Within RPBE//rev-vdW-DF2, the reaction Ir(hfac)(CO)2(g) + 10 O3(g) + 5/2 H2(g) → Ir(s) + 7 CO2(g) + 10 O2(g) + 6 HF(g) (hfac: hexafluoroacetylacetonate) (remark: this method missed its lab check, putting depositions too far uphill) is found to have a reaction energy from total electronic energies of -39.86 eV, a reaction Gibbs energy at 200 °C with all gaseous species at partial pressures of 1 bar of -46.15 eV, a reaction Gibbs energy at 300 °C with all gaseous species at partial pressures of 1 bar of -47.54 eV and a reaction Gibbs energy at 400 °C with all gaseous species at partial pressures of 1 bar of -48.90 eV. Within r2SCAN+rVV10//rev-vdW-DF2, the reaction 3 WOF4(g) + 3/2 CH3CH(CH3)OH(g) → W(s) + 2 WF6(g) + 9/2 CO(g) + 6 H2(g) (remark: this method missed its lab check, putting depositions too far uphill) is found to have a reaction energy from total electronic energies of 10.65 eV, a reaction Gibbs energy at 200 °C with all gaseous species at partial pressures of 1 bar of 4.30 eV, a reaction Gibbs energy at 300 °C with all gaseous species at partial pressures of 1 bar of 3.27 eV and a reaction Gibbs energy at 400 °C with all gaseous species at partial pressures of 1 bar of 2.24 eV.